Simulation summary

compound & symmetry & system & theory & remark & result \\
\hline
gaseous Zn(OH)(hfac)⁻ & - & doublet, anion of: (hexafluoroacetylacetonato)(hydroxo)zinc & ωB97X-D3(BJ) & - & Zn Hirshfeld charge 0.56 e; sum of Hirshfeld atomic charges over the OH ligand -0.40 e; Hirshfeld charge on the hexafluoroacetylacetonato ligand -1.16 e; net Hirshfeld spin population at the Zn site 0.01; Hirshfeld spin density on the hydroxide ligand 0.00; Hirshfeld spin population on the hexafluoroacetylacetonato ligand 0.99 \\
Ba-doped tetragonal (P42/nmc) ZrO$_2$ with Ba on 3.12% of cation sites and compensating vacancies on 1.56% of O sites & - & epitaxially strained to the (001) plane of the polar phase at -3% biaxial strain, in its own lowest-energy orientation, single Zr$_{31}$BaO$_{63}$ SQS & HSE06 on r2SCAN+rVV10 geometries & not checked against measurements & energy of the highest filled state with respect to the polar Pca2_1 film's, with the anions as the alignment reference -0.07 eV; lowest unoccupied level relative to that of the polar Pca21 film, aligned at the anions 0.18 eV \\
cubic Pt (platinum) & Fm$\bar{3}$m, no. 225 & interstitial boron atom, most favorable site, B 6-fold coordinated to Pt, μ_B referenced to B$_2$H$_6$ consumed and H$_2$ formed & RPBE on rescaled r2SCAN geometries & the same calculation in r2SCAN missed its lab check on heats of solution; run without spin, though r2SCAN would give the crystal moments & heat of solution without zero-point correction -0.29 eV; dissolution energy with r2SCAN zero-point correction -0.61 eV \\
amorphous phase of InGaZnO$_4$ (270 K/ps quench) & - & O atom (bonded to 1 In, 2 Ga and 1 Zn; 3.43 Å from the defect) at an O vacancy holding two H (charge 0; as two H on metals; the missing O was bonded to 3 Zn; nearest metals Zn at 1.6 Å, Zn at 2.1 Å, Zn at 2.3 Å, Zn at 3.1 Å and In at 3.7 Å) & r2SCAN & not checked against measurements; a learned potential made the glass; with the core hole its sign may differ & O 1s BE shift (initial state only) vs. mean O BE of the defect-free film 0.19 eV; change in the atom's initial-state O 1s binding energy on introducing the defect -0.08 eV \\
gas-phase dissociative ionization e⁻ + (SiMeCl2)2 → CH3SiCl2SiCl2 + CH3⁺ + 2 e⁻ & - & parent molecule: 1,1,2,2-tetrachloro-1,2-dimethyldisilane & PBE0-D3(BJ)//ωB97X-D3(BJ) & not checked against measurements & thermochemical onset at 0 K 13.68 eV \\
the reaction CH4* → CH3* + H* on Al/Sc-terminated Al3Sc(111) & - & - & optB88-vdW//rev-vdW-DF2 & not checked against measurements & energy of reaction with all species adsorbed separately 0.05 eV \\
oxygen-deficient Al-doped rutile TiO$_2$ (2 Ti-site Al and 1 O vacancy in 16 f.u.) & - & lowest-energy configuration found, (101) film coherently strained to IrO$_2$, space group P1 & PBEsol & not checked against measurements; the rutile cell can't hold a distortion that may lower it; functionals give different space groups; for one orientation of the dopants & lowest Γ-point optical phonon frequency (47-atom cell, no LO-TO splitting) 50 cm^-1; highest Γ-point optical phonon frequency (47-atom cell, without LO-TO splitting) 888 cm^-1 \\
amorphous Ga-Zn oxide (Ga:Zn = 1:2) & - & Zn atom (bonded to 4 O; 2.77 Å from the defect) at interstitial H (charge -1; as H on metal; nearest metals Zn at 1.7 Å, Zn at 1.7 Å, Zn at 2.8 Å, Ga at 2.8 Å and Zn at 3.1 Å) & HSE06 on r2SCAN geometries & such values missed their lab check; a learned potential made the glass; usually not the lowest form at this charge & QCC C_Q for Zn-67 26.7 MHz \\